r2SCAN meta-GGA gives Ti₂NbAlC (space group P4/mmm, No. 123) an imaginary part of the interband dielectric function at 3 eV of 21 and an imaginary part of the interband dielectric function at 5 eV of 7.4. r2SCAN meta-GGA predicts that Zr₃NiIrAuZn₃ (space group P6̄, No. 174) has an unscreened plasma frequency of 3.18 eV, an rms band velocity at the Fermi level of 3.59 ×10⁵ m/s, a product of resistivity and mean free path of 18.8 ×10⁻¹⁶ Ω m², a ħω_p,min of 2.50 eV, a ħω_p (max) of 4.22 eV and a figure of merit ρλ along the optimal transport axis of 11.0 ×10⁻¹⁶ Ω m². HSE06 hybrid DFT predicts that C₄H₁₂CoN₂O₆S₂ (space group P2₁/c, No. 14) has a calculated minimum vertical gap between the valence and conduction bands of 4.93 eV. r²SCAN+rVV10 gives CsTaPS6 (space group P21/c) a conduction-band density-of-states effective mass of 5.9 m_e, a 300 K effective density of conduction-band states N_C of 3.6e+20 per cm³, a gap to the next-higher conduction band of 0.00 eV, an effective mass (holes) of 3.5 m_e, a hole DOS effective mass of 4.2 m_e and a N_v at room temperature of 2.1e+20 per cm³. r²SCAN+rVV10 predicts that CaSeBr (space group C2/m, No. 12) has a volume per atom of 27.1 Å3/atom. r²SCAN+rVV10 gives CsKLi₄Sb₂ (space group Pmm2, No. 25) a conduction-band density-of-states effective mass of 0.31 m_e, a 300 K effective density of conduction-band states N_C of 4.3e+18 per cm³, a gap to the next-higher conduction band of 0.69 eV, an effective mass (holes) of 0.48 m_e, a hole DOS effective mass of 1.1 m_e and a N_v at room temperature of 2.8e+19 per cm³. r²SCAN+rVV10 gives La₄ZnTe₃ (space group Cmmm, No. 65) an avg. Bader charge (La) of 1.46 e, an avg. Bader charge (Zn) of -1.61 e and an avg. Bader charge (Te) of -1.41 e. r²SCAN+rVV10 predicts that Dy₂Te₅O₁₃ (space group P1̄, No. 2) has an effective mass of electrons at an angle of 13° to [011̄] of 0.88 m_e, an effective mass of electrons at an angle of 21° to [110] of 1.5 m_e and an effective mass of electrons at an angle of 21° to [11̄1̄] of 2.1 m_e.